Task: estimate the r²SCAN result for tetragonal WAl2 in #139.
Answer: density 8.68 g/cc, ΔE vs. competing phases 230 meV/atom, crystal binding energy relative to isolated atoms 5.01 eV/atom and DOS(E_F) 0.78 per eV per atom

Task: estimate the r²SCAN result for monoclinic BeNb2O4 in #6.
Answer: formation enthalpy -2.56 eV/atom

Q: What does r2SCAN+rVV10 give for rhombohedral Ba2Ga2Se in #166?
A: The signed spin polarisation of the current (majority +, minority −) is 0.0 %, the root-mean-square Fermi speed ⟨v_F²⟩^(1/2) is 3.97 10⁵ m/s, the lowest intraband plasma frequency over all polarization directions is 0.27 eV, the ρ × λ is 51.6 10⁻¹⁶ Ω m², the minimum ρλ over the transport axes is 34.6 10⁻¹⁶ Ω m² and the maximum plasma frequency over all directions is 2.54 eV.

Q: What does r²SCAN give for half-Heusler NiZnSb?
A: The density is 8.03 g/cc, the ΔE vs. competing phases is -29 meV/atom, the crystal binding energy relative to isolated atoms is 3.13 eV/atom and the DOS(E_F) is 0.36 per eV per atom.

Task: estimate the PBEsol result for Hf4CN3 in R-3m.
Answer: density 13.70 g/cc and DOS(E_F) 0.27 per eV per atom

Q: What does r²SCAN give for orthorhombic YGe2 in #63?
A: The V/N is 21.5 Å³/atom.

Task: estimate the HSE06 result for LiReO4 in P2/c.
Answer: theoretical bandgap 3.85 eV

Q: What does r2SCAN+rVV10 give for monoclinic PbPdSi(P2O7)2 in #11?
A: The density is 4.67 g/cc, the ΔE vs. competing phases is -7 meV/atom and the crystal binding energy relative to isolated atoms is 5.41 eV/atom.